| Compound | Symmetry | System | Method | Remark | Result |
|---|---|---|---|---|---|
| LaScAl2 | Fm-3m | Mn substituting for Sc, 1 in 8 | HSE12s | - | density of states within about 0.4 eV of the Fermi level 0.387 states/eV per atom; spin polarisation near the Fermi level 1.93 %; net spin moment of the cell 4.843 μB; largest spin moment on one atom 4.786 μB |
| orthorhombic Au2Nb | Cmmm | - | PBEsol | - | computed band gap 0.0 eV |
| BaIrIn2 | Cmcm | (110) surface, 8.2 Å film | r2SCAN+D3(BJ)-ATM | - | computed band gap 0.0 eV |
| orthorhombic GePtS | Pca21 | (100) facet, 5.9 Å thick | MVS | - | electron affinity 4.4 eV |
| orthorhombic C2Ge6Si7Sn | Imm2 | Cu_i^{×} defect, 32-atom cell, μi = μi(pure element) | N12 | doubtful: it includes the strain energy of another functional's geometry | formation energy -0.5 eV |
| cubic Ag3Pt | Pm-3m | Li_Ag defect, 1/24 substitution | HSE06 | - | density of states within about 0.4 eV of the Fermi level 0.224 states/eV per atom |
| orthorhombic CuGe2LaNi | Cmme | Si_Ge defect (5-fold site), 1/12 substitution | PBEsol | - | substitution energy -0.1 eV |
| rhombohedral Co5FePd | R3m | (11-20) facet, 5.1 Å thick | r2SCAN | - | magnetic moment 1.8 μB/atom |
| cubic CoIrZnZr | F-43m | (110) facet, 10.8 Å thick | HISS+SOC | doubtful: it includes the strain energy of another functional's geometry | surface energy 2.3 J/m2 |
| TiAl3 | I4/mmm | Zr substituting for Ti (site 1 of 2), 12.5% Zr | r2SCAN | - | lattice constant a 3.866 Å; lattice constant c 33.81 Å; mean distance from the doped site to its 12 nearest neighbours 2.841 Å; change in volume per atom 1.459 % |
| ilmenite-type O3TiZn | - | Rh_Ti defect, 1/8 substitution | PBEsol+DMFT | - | largest lasting moment of a d shell in the paramagnet 0.787 μB; largest instantaneous moment of a d shell 1.401 μB |
| Pt4Pd5Zn | Pmmm | (110) surface, 4.5 Å film | HSE06 | - | work function 5.4 eV |